{"formula": "CrLiKCl6", "sg": "#5", "xc": "r2SCAN+U+rVV10", "valence-band effective DOS at room temperature [cm⁻³]": 2.8e+20, "separation of the two highest valence bands in the VBM spin channel [eV]": 0.01, "depth of the opposite-spin valence-band top below the VBM [eV]": 0.12}
{"formula": "CaCuPuS3", "sg": "Cmcm", "xc": "r²SCAN", "valence-band effective DOS at room temperature [cm⁻³]": 5e+19, "separation of the two highest valence bands in the VBM spin channel [eV]": 0.11, "depth of the opposite-spin valence-band top below the VBM [eV]": 1.03}
{"formula": "LiPuI3", "sg": "P21/m", "xc": "r2SCAN+rVV10", "valence-band effective DOS at room temperature [cm⁻³]": 8.3e+19, "separation of the two highest valence bands in the VBM spin channel [eV]": 0.03, "depth of the opposite-spin valence-band top below the VBM [eV]": 2.81}
{"formula": "Ba5As3O12S", "sg": "#11", "xc": "r²SCAN", "valence-band effective DOS at room temperature [cm⁻³]": 1.6e+20, "separation of the two highest valence bands in the VBM spin channel [eV]": 0.21, "depth of the opposite-spin valence-band top below the VBM [eV]": 0.33}